Crystal	Symmetry	Theory	Result
triclinic TiCa<sub>4</sub>N<sub>4</sub>	P-1	HSE06	net moment 0.00 μB per atom
hexagonal ZnSc<sub>6</sub>Te<sub>2</sub>	P-62m	LDA	theoretical band gap 0.00 eV
Os2Ge3	P-4c2	r2SCAN, of the electrons alone, at long wavelengths	birefringence 0.133; refractive index 4.578
monoclinic In<sub>2</sub>Ge<sub>2</sub>O<sub>7</sub>	C2/m	HSE06	volume 13.0 Å³ per atom
Ruddlesden-Popper SnBa<sub>2</sub>O<sub>4</sub>	I4/mmm	an optimally tuned hybrid (PBE-based)	tuned share of exact exchange at short range 23.2 %; spread of the Wannier function that it's tuned on 1.52 Å²
tetragonal TiMnMgO<sub>4</sub>	P4<sub>3</sub>22	r2SCAN+U	net moment 0.00 μB per atom
tetragonal TiSc<sub>4</sub>N<sub>5</sub>	I4/mmm	r2SCAN	shear modulus 178 GPa; Young's modulus 422 GPa
orthorhombic SnTi<sub>2</sub>CaO<sub>6</sub>	Amm2	the Bethe-Salpeter equation (on r2SCAN's bands)	binding energy of the lowest singlet exciton by the Bethe-Salpeter equation 0.331 eV; height of the lowest singlet exciton above the lowest triplet 2.8 meV; separation of the lowest singlet from the first that isn't dark 202 meV; height of the first bright exciton above the lowest singlet 202 meV